Simulation summary

| Compound | Case | Theory | Remark | Kinetic energy of SiF(NH2) along the surface normal at t = 8.08 fs [eV] | Kinetic energy of SiF(NH2) along the surface normal at t = 16.67 fs [eV] | Kinetic energy of SiF(NH2) along the surface normal at t = 29.27 fs [eV] | Kinetic energy of SiF(NH2) along the surface normal at t = 47.19 fs [eV] | Kinetic energy of SiF(NH2) along the surface normal at t = 81.17 fs [eV] | Kinetic energy of SiF(NH2) along the surface normal at t = 119.64 fs [eV] |
|---|---|---|---|---|---|---|---|---|---|
| rearranged form of amorphous Si3N4 with NH2 and NH, then modified (added HF: 3.4 per nm²) | recoil ejection of SiF(NH2) from the surface, kick along the outward normal to the group SiF(NH2) as a whole, which has 2 Si-N bonds to the surface and whose Si lies 2.02 Å below the highest atom, 1.16 nm² cell at 0 K, one trajectory after a recoil of 14.58 eV | r2SCAN molecular dynamics | a learned potential made the glass | 12.13 | 8.26 | 3.98 | 1.22 | 0.58 | 0.55 |